DFT results

hexagonal KNiBr3 (P6_3/mmc, hexagonal), bands: r2scan, kelvin: 600 by r2SCAN+DMFT on the frontier bands at 600 K, paramagnetic => paramagnetic gap from DMFT on the frontier bands 3.4 eV, screened local moment along a single axis in paramagnetic frontier-band DMFT 2 Bohr magnetons, instantaneous local moment √⟨m_z²⟩ from DMFT for the frontier bands 1.99 Bohr magnetons
tetragonal LuPO4 (I4_1/a, tetragonal) by PBE => density ρ 6.96 g/cm^3, formation energy with respect to competing phases 92 meV/atom, E_coh 6.23 eV per atom; vs measured: LuPO4 (I41/amd): density 6.5 g/cm³ (single crystal, Ce-activated)
orthorhombic Y3Rh (Pnma, orthorhombic) by PBE => density ρ 5.65 g/cm^3, formation energy with respect to competing phases -6 meV/atom, E_coh 5.08 eV per atom, electronic density of states at the Fermi level N(E_F) 1.30 per eV per atom
Y12Ni5Cu2 (Imm2) by r²SCAN => magnetization M 0.13 Bohr magnetons per atom
orthorhombic CrSbO3 (Pnma, orthorhombic) by r2SCAN+U => magnetization M 0.00 Bohr magnetons per atom
orthorhombic BaGe6 (Cmcm, orthorhombic) by r²SCAN => magnetization M 0.00 Bohr magnetons per atom
cubic Be2C (Fm-3m, cubic) by HSE06+D3 => heat of formation -0.32 eV per atom; vs measured: formation enthalpy -28 kcal/mol (cubic)
tetragonal Li2TiVO4 (I-4m2, tetragonal) by r²SCAN => density ρ 4.28 g/cm^3, E_coh 5.72 eV per atom, electronic density of states at the Fermi level N(E_F) 0.16 per eV per atom
tetragonal Sc4Sb2O (I4/mmm, tetragonal) by r²SCAN => volume per atom 20.0 A^3/atom
trigonal Cs3Y2Br9 (P-3m1, trigonal) by HSE06 => calculated smallest direct gap 4.92 eV
triclinic Na2Lu2FeO5 (P1, triclinic) by r2SCAN+U => volume per atom 12.9 A^3/atom
ferroelectric NaNO2 by r2SCAN+rVV10 => modulus of rigidity 13 GPa, Young's modulus (Y) 35 GPa